DFT results

According to r²SCAN+U+rVV10, Fe<sub>2</sub>AgBr<sub>6</sub>Cl<sub>2</sub> in P-1 has an electron effective mass along a direction 16° from the reciprocal axis c* of 10 m_e and an electron mass 18° off the a-axis of 17 m_e.
According to r²SCAN, ZrNa<sub>2</sub>GeO<sub>5</sub> in P2<sub>1</sub>/c has a m<sub>e</sub>* (⊥ bc) of 0.48 m_e, an electron effective mass along the c axis of 0.53 m_e and an electron effective mass along b of 0.57 m_e.
At the r²SCAN+rVV10 level, TlAuBr2 in C2/m shows an electron effective mass at 6° from the normal to the bc plane of 0.28 m_e, an electron effective mass along b of 1.0 m_e and an effective mass m<sub>n</sub>* for electrons 6° away from the c axis of 2.2 m_e.
At the r²SCAN level, Ag2HP3O9 in P-1 shows an electron effective mass along a direction 13° from the reciprocal axis c* of 0.55 m_e, an electron mass 3° off the a-axis of 0.62 m_e and an electron effective mass m* along a direction tilted 12° from the reciprocal axis b* of 0.81 m_e.
According to r²SCAN+rVV10, C<sub>7</sub>H<sub>10</sub>AgClN<sub>2</sub>O<sub>4</sub> in P-1 has an effective mass m<sub>n</sub>* for electrons 9° away from the c axis of 4.8 m_e, an electron mass 17° off the a-axis of 11 m_e and an electron effective mass m* along a direction tilted 19° from the reciprocal axis b* of 22 m_e.
At the r²SCAN+rVV10 level, PaCaCs<sub>2</sub>Se<sub>4</sub> in P2/m shows an electron mass 4° off the [101] direction of 0.84 m_e, an electron effective mass along b of 1.2 m_e and an electron mass 6° off the [10−1] direction of 3.2 m_e.
According to r²SCAN, Zr<sub>3</sub>In<sub>2</sub>OF<sub>12</sub> in R-3m has an electron eff. mass (ab plane) of 22 m_e.
At the r²SCAN+rVV10 level, ErCaCsCl<sub>6</sub> in P312 shows an electron eff. mass (ab plane) of 3.3 m_e and an electron effective mass along the c axis of 7.5 m_e.
At the r²SCAN+rVV10 level, CuRbTe in P-6m2 shows an electron eff. mass (ab plane) of 0.12 m_e and an electron effective mass along the c axis of 0.39 m_e.
According to r²SCAN+rVV10, ZnPaBaP<sub>3</sub> in P2<sub>1</sub>/m has an electron mass 12° off the a-axis of 0.58 m_e, an electron effective mass along b of 0.68 m_e and an electron effective mass along a direction 12° from the reciprocal axis c* of 1.7 m_e.
According to r²SCAN+rVV10, Co(NH<sub>3</sub>)<sub>6</sub>(SeCN)Cl<sub>2</sub> in C2/m has an electron effective mass along b of 4.6 m_e.
According to r²SCAN, Zn<sub>3</sub>Cs<sub>2</sub>O<sub>4</sub> in Ibam has an electron effective mass along a of 0.37 m_e, an electron effective mass along the c axis of 0.38 m_e and an electron effective mass along b of 0.39 m_e.
According to r²SCAN+rVV10, C<sub>10</sub>H<sub>12</sub>N<sub>4</sub>O<sub>5</sub>S in P1 has an electron mass 14° off the a-axis of 4.9 m_e and an electron mass 15° off the [110] direction of 34 m_e.
At the r²SCAN level, Rb2KIF6 in P-1 shows an electron mass 8° off the a-axis of 1.6 m_e, a m<sub>e</sub>* at 14° from b of 4.3 m_e and an electron effective mass along a direction 9° from the reciprocal axis c* of 7.9 m_e.
According to r²SCAN, GaBiO<sub>3</sub> in P4mm has an electron eff. mass (ab plane) of 0.36 m_e and an electron effective mass along the c axis of 0.42 m_e.
According to r²SCAN, B<sub>2</sub>AsP in P-4m2 has an electron eff. mass (ab plane) of 0.35 m_e and an electron effective mass along the c axis of 0.40 m_e.
According to r²SCAN+rVV10, ScCdRbSe<sub>3</sub> in P2<sub>1</sub>/m has an electron effective mass along b of 0.42 m_e, an electron mass 3° off the a-axis of 1.5 m_e and an electron effective mass along a direction 3° from the reciprocal axis c* of 16 m_e.
At the r²SCAN+rVV10 level, CsKTl2Cl4 in P2/m shows an effective mass m<sub>n</sub>* for electrons 10° away from the c axis of 0.48 m_e, an electron effective mass along b of 0.49 m_e and an electron effective mass at 10° from the normal to the bc plane of 0.66 m_e.
According to r²SCAN, ScAgNa<sub>2</sub>F<sub>6</sub> in R3 has an electron eff. mass (ab plane) of 0.67 m_e and an electron effective mass along the c axis of 0.68 m_e.
At the r²SCAN+rVV10 level, AgYP<sub>2</sub>Se<sub>6</sub> in P-31c shows an electron eff. mass (ab plane) of 0.93 m_e and an electron effective mass along the c axis of 8.0 m_e.
According to r²SCAN+rVV10, C<sub>9</sub>H<sub>10</sub>Cl<sub>2</sub>N<sub>2</sub> in P-1 has an electron mass 16° off the [01−1] direction of 6.9 m_e and an electron mass 18° off the [011] direction of 26 m_e.
According to r²SCAN, Cs<sub>3</sub>ErAs<sub>2</sub>O<sub>8</sub> in P-3m1 has an electron eff. mass (ab plane) of 0.41 m_e and an electron effective mass along the c axis of 0.50 m_e.
According to r²SCAN+rVV10, C12H10AgN5O3 in P-1 has an electron mass 15° off the [101] direction of 9.9 m_e, an electron mass 11° off the [10−1] direction of 26 m_e and an electron effective mass m* along a direction tilted 7° from the reciprocal axis b* of 38 m_e.
According to r²SCAN, PuPtPb<sub>2</sub>O<sub>6</sub> in C2/m has an electron mass 3° off the a-axis of 5.6 m_e, an electron effective mass along a direction 3° from the reciprocal axis c* of 13 m_e and an electron effective mass along b of 19 m_e.
At the r²SCAN+rVV10 level, P<sub>4</sub>O<sub>6</sub>S<sub>4</sub> in I-4c2 shows an electron eff. mass (ab plane) of 0.89 m_e and an electron effective mass along the c axis of 1.3 m_e.
At the r²SCAN+rVV10 level, NbSeO<sub>5</sub> in P1 shows an electron mass 14° off the [10−1] direction of 2.2 m_e, an electron mass 9° off the [111] direction of 2.6 m_e and an electron mass 24° off the [1−10] direction of 7.9 m_e.
At the r²SCAN+rVV10 level, C<sub>15</sub>H<sub>11</sub>ClLiN<sub>3</sub>O<sub>4</sub> in P-1 shows an electron mass 8° off the [1−1−1] direction of 1.9 m_e, an electron mass 24° off the [111] direction of 4.7 m_e and a m<sub>e</sub>* at 27° from b of 5.2 m_e.
According to r²SCAN, PuPtAgO<sub>6</sub> in P-31c has an electron eff. mass (ab plane) of 6.8 m_e and an electron effective mass along the c axis of 21 m_e.
At the r²SCAN level, ZnLaSbO in R-3m shows an electron eff. mass (ab plane) of 0.92 m_e and an electron effective mass along the c axis of 0.52 m_e.
According to r²SCAN, Ca<sub>5</sub>SrO<sub>6</sub> in C2/m has an electron effective mass at 35° from the normal to the bc plane of 0.55 m_e, an electron effective mass along b of 0.55 m_e and an effective mass m<sub>n</sub>* for electrons 35° away from the c axis of 0.61 m_e.
At the r²SCAN+rVV10 level, AgInSnSe4 in I-4 shows an electron eff. mass (ab plane) of 0.14 m_e and an electron effective mass along the c axis of 0.18 m_e.
At the r²SCAN+rVV10 level, AlSr<sub>3</sub>K<sub>3</sub>P<sub>4</sub> in P6<sub>3</sub>mc shows an electron eff. mass (ab plane) of 0.39 m_e and an electron effective mass along the c axis of 0.43 m_e.